DFT results

Cr2Cs2O5 (I213) was studied in a learned potential, which relaxed it where DFT didn't, where its MLIP-relaxed volume equals 19.53 Å³ per atom, its MLFF formation energy at the MLFF-optimized geometry equals -1.928 eV atom⁻¹ and its MLIP E_hull (MLIP-relaxed structure) equals 202 meV/atom.